Calculated properties

[PBE] As4Se3S3, isolated sheet, +1% uniaxial strain along the shortest lattice vector (remark: doubtful): IP = 5.36 eV
[PBE] AlIn2GaN4 (space group Cm, #8), under +0.75% shear between [010] and [100]: average nearest-neighbour interatomic distance = 1.992 Å, minimum first-shell distance around Al = 1.887 Å, longest Al–neighbour distance in the first coordination sphere = 1.989 Å